DFT results

With r2SCAN+rVV10, we obtain for C₁₉H₁₄O₂S₃ (P-1) a NN C–H separation of 1.08 Å, a NN C–O separation of 1.22 Å, a closest C–C contact distance of 1.38 Å and a NN C–S separation of 1.71 Å. With r2SCAN, we obtain for AgZn₂WO₆ (P1) a NN W–O separation of 1.84 Å, a NN Zn–O separation of 1.88 Å and a NN Ag–O separation of 2.13 Å. Calculations on LiRuCl6 (C2/m) with r2SCAN+rVV10 yield a NN Ru–Cl separation of 2.28 Å and a NN Li–Cl separation of 2.44 Å. With r2SCAN, we obtain for SrRhZnIn (R3m) a NN Rh–Zn separation of 2.54 Å, a NN Rh–In separation of 2.77 Å and a NN Sr–Zn separation of 3.33 Å. Calculations on C₈H₁₈I₄Si₂ (P-1) with r2SCAN+rVV10 yield a NN C–H separation of 1.09 Å, a closest C–C contact distance of 1.53 Å, a NN Si–C separation of 1.91 Å and a NN Si–I separation of 2.47 Å. Calculations on KPO₂F₂ (Pnma) with r2SCAN yield a NN P–O separation of 1.48 Å, a NN P–F separation of 1.57 Å and a NN K–O separation of 2.72 Å. Calculations on C₁₉H₁₅F₃N₂ (P-1) with r2SCAN+rVV10 yield a NN C–H separation of 1.08 Å, a NN C–N separation of 1.29 Å, a closest C–C contact distance of 1.34 Å, a NN C–F separation of 1.34 Å and a closest N–N contact distance of 1.37 Å. Calculations on VSe₂ (R3m) with r2SCAN+rVV10 yield a NN V–Se separation of 2.49 Å.